DFT results

## amorphous InGaZnO4, O atom (bonded to 3 Ga; to 1 In and 2 Ga without the defect; 3.24 Å from the defect) at interstitial H (charge -1; as a hydroxyl; nearest metals In at 2.6 Å, Zn at 2.6 Å, Ga at 2.7 Å, Ga at 2.8 Å and In at 3.0 Å)
LAK on r2SCAN geometries results
remark: such values missed their lab check; a learned potential made the glass; metals trap two of the electrons, and in HSE06 such forms are almost never as stable as charge +1; includes a lasting rearrangement of the glass
C_Q(¹⁷O): 4.87 MHz